{"formula": "GaAl₃P₃N", "sg": "#38", "xc": "MACE-MPA-0 (machine-learned potential)", "B0 [GPa]": 91}
{"formula": "Ru₃Zr₂Si", "sg": "#164", "xc": "PET-OMAD-S (machine-learned potential)", "B0 [GPa]": 211}
{"formula": "HfTa₃C₄", "sg": "#65", "xc": "HISS", "B0 [GPa]": 342}
{"formula": "K₂YO₆I", "sg": "#225", "xc": "PBEsol", "B0 [GPa]": 126}